At the MGGAC level, an atomically thin sheet of trigonal NiTeS [No. 156] (4-layer-thick film) shows a calculated band gap E_g of 0.00 eV.
At the evGW0@PBEsol level, cubic ZrAg3KSe4 [No. 215] shows a calculated band gap E_g of 2.12 eV.
According to optPBE-vdW, the (11-20) facet of hexagonal SnAuHf4N2 [No. 187] (8.1 Å thick layer) has a calculated band gap E_g of 0.00 eV.
At the HSE03 level, the (001) facet of orthorhombic AlPd2 [No. 62] (15.6 Å thick layer) shows a calculated band gap E_g of 0.00 eV.
At the hybrid DFT (HSE06) level, the (100) facet of tetragonal Al2Rh2Ca [No. 127] (11.1 Å thick layer) shows a calculated band gap E_g of 0.00 eV.
According to HSE06+D3(BJ), an atomically thin sheet of monoclinic At2Br [No. 5] (1-layer) has a calculated band gap E_g of 1.89 eV.
At the DFT-PBEsol level, the (11-20) surface of CsCoF3 [P63/mmc] (12.5 Å film) shows a calculated band gap E_g of 0.00 eV.
At the r²SCAN+rVV10 level, tetragonal IrRuO4 [No. 109] shows a calculated band gap E_g of 0.00 eV.
At the hybrid DFT (HSE06) level, the (11-20) surface of BaLa2Co [P-3m1] (6.1 Å film) shows a calculated band gap E_g of 0.00 eV.
At the sX-LDA level, the (10-10) surface of K2Mg2Si2O7 [P-31m] (4.4 Å film) shows a calculated band gap E_g of 4.17 eV.
At the PBEsol+DMFT level, an atomically thin sheet of rhombohedral MnCa2I6 [No. 148] (1-layer) shows a calculated band gap E_g of 4.17 eV.
According to PBEsol+DMFT, the (11-20) facet of rhombohedral Ni3Co3Fe [No. 160] (3.7 Å thick layer) has a calculated band gap E_g of 0.00 eV.
According to DFT (LDA), hexagonal Nb4InC2Bi [No. 187] has a calculated band gap E_g of 0.00 eV.
According to evGW0@r²SCAN, InAlS3 [Cmc21] has a calculated band gap E_g of 3.46 eV.
At the hybrid DFT (HSE06) level, the (11-20) facet of rhombohedral CuAuF6 [No. 148] (10.6 Å thick layer) (remark: doubtful) shows a calculated band gap E_g of 1.01 eV.
According to hybrid DFT (HSE06), sphalerite (ZnS) has a calculated band gap E_g of 3.29 eV. When ZnS (F-43m) is measured, the band gap is 3.6 eV (sphalerite, at Γ).
At the PBEsol+DMFT level, the (100) surface of Sr2MgRhO6 [I4/m] (5.5 Å film) (remark: not the ground state) shows a calculated band gap E_g of 0.00 eV.
According to MS-B86bl, the (10-10) facet of rhombohedral AgK2Rb3Sb2 [No. 166] (8.7 Å thick layer) has a calculated band gap E_g of 0.00 eV.
At the DFT-PBEsol level, orthorhombic MgH2OCl2 [No. 62] shows a calculated band gap E_g of 5.43 eV.
According to hybrid DFT (HSE06), the (11-20) facet of rhombohedral ordered Sn0.25Ge0.75Se0.75Te0.25 [No. 160] (8.1 Å thick layer) has a calculated band gap E_g of 1.27 eV.
According to sX-LDA, the (100) facet of tetragonal NaRbS [No. 129] (9.3 Å thick layer) has a calculated band gap E_g of 2.28 eV.
According to vdW-DF3-opt2, YTiVIr2 [F222] has a calculated band gap E_g of 0.00 eV.
According to HSE06+D3(BJ), an atomically thin sheet of monoclinic TiZrHfTe6 [No. 8] (1-layer) has a calculated band gap E_g of 0.00 eV.
At the HSEsol level, WReS4 [Pmmn] shows a calculated band gap E_g of 0.00 eV.
At the hybrid DFT (HSE06) level, the (001) facet of tetragonal TaMgGe [No. 129] (14.0 Å thick layer) shows a calculated band gap E_g of 0.00 eV.
According to hybrid DFT (HSE06), hexagonal PdCa3Ba [No. 194] has a calculated band gap E_g of 0.00 eV.
According to DFT-PBEsol, the (010) facet of monoclinic HgNaSe [No. 12] (13.4 Å thick layer) has a calculated band gap E_g of 1.41 eV.
According to HISS, a film, in (101) orientation, of AgPt4 (parent-cubic {531} orientation, thickness of about 10 Å, with replacement of the outermost platinum by palladium) has a calculated band gap E_g of 0.00 eV.
According to r²SCANh, monoclinic ordered Cs1.5Rb0.5AuP [No. 6] has a calculated band gap E_g of 1.44 eV.
According to hybrid DFT (HSE06), the (100) surface of CdHg2Zn2Se5 [Imm2] (4.2 Å film) has a calculated band gap E_g of 2.20 eV.
At the DFT (r2SCAN) level, the (100) facet of tetragonal V3Si2 [No. 127] (6.3 Å thick layer) shows a calculated band gap E_g of 0.00 eV.
According to HSE12, the (11-20) facet of trigonal HfZnN2 [No. 156] (4.8 Å thick layer) has a calculated band gap E_g of 2.98 eV.